Calculated properties

* amorphous In-Ga-O with In:Ga = 1:1, O atom (bonded to 2 In and 1 Ga; to 3 In and 1 Ga without the defect; 1.94 Å from the defect) at an O vacancy (charge +2; the missing O was bonded to 2 In and 1 Ga; nearest metals In at 2.1 Å, In at 2.7 Å, Ga at 3.0 Å, Ga at 3.0 Å and Ga at 3.2 Å): r2SCAN (remark: not checked against measurements; a learned potential made the glass; includes a lasting rearrangement of the glass; without the cell's charged background, about 0.2 eV higher per unit of positive charge; with the core hole its sign may differ) initial-state ΔBE(O 1s) vs. the O mean in the defect-free film -0.13 eV, defect-induced initial-state shift in the O 1s binding energy of the same atom -0.16 eV